Calculated properties

1. clean α-Al₂O₃(0001), surface Al atom (bonded to 3 O, and to O of the adsorbate; 0.3 Å above the adsorbate-free surface's top heavy atom) beside intact adsorbed H2O, at a coverage of 0.73/nm²: PBEsol ΔSCF on r2SCAN+rVV10 geometries core-level Al 2p3/2 binding-energy shift (relative to the substrate's own line) 0.21 eV